Calculated properties

K2PtSeS (space group C2/c); LDA (remark: doubtful); hole mass (harmonic mean over directions) 1.242 m_e
tetragonal Ca₂Zn₂OSe₂F₂ (space group I4/mmm, #139); TASK (remark: doubtful); hole mass (harmonic mean over directions) 1.200 m_e
orthorhombic Rb₂PdF₃Br (space group Amm2, #38); PBEsol (remark: doubtful); hole mass (harmonic mean over directions) 2.456 m_e
monoclinic Li₂RbPSe₃S (space group Cm, #8); PBEsol; hole mass (harmonic mean over directions) 1.073 m_e; shear modulus (Hill average) 12.94 GPa; Young's modulus (Hill average) 33.29 GPa; highest zone-centre vibration of the computed cell 513.1 cm⁻¹; energy of mixing from Li2RbPS4 and Li2RbPSe4 in the I-42m structure 2.312 meV/atom; Poisson's ratio (Hill average) 0.286
monoclinic Cd₄ZnSTe₄ (space group Cm, #8); r²SCAN; hole mass (harmonic mean over directions) 0.232 m_e
tetragonal B₅N₄P (space group I-4, #82); LDA; hole mass (harmonic mean over directions) 0.587 m_e
tetragonal CsCaTlF₄ (space group I4mm, #107); r²SCAN; hole mass (harmonic mean over directions) 1.716 m_e
tetragonal CsInS₂ (space group I-4m2, #119); PBEsol (remark: doubtful); hole mass (harmonic mean over directions) 1.254 m_e